At the r2SCAN level, Ta4ReC4 (I4/m) shows a volume of 11.8 Å³/atom.